Task: estimate the WC result for the trigonal GeSi5(11-20) surface [P3m1] (3.9 Å film, hydrogen-capped).
Answer: electron affinity χ 2.9 eV

In experiments on GaSb (zinc blende, F-43m), the electron affinity is 4.06 eV.
Q: What does PBE+D3 give for the wurtzite GaSb(11-20) surface (10.7 Å film)?
A: The electron affinity χ is 3.7 eV.

Task: estimate the hybrid DFT (HSE06) result for a two-dimensional structure of PbSn3O4 (remark: doubtful).
Answer: electron affinity χ 1.6 eV

Task: estimate the DFT-LDA result for a two-dimensional structure of monoclinic BiSb3Se6 [Cm] (2 layers).
Answer: electron affinity χ 5.3 eV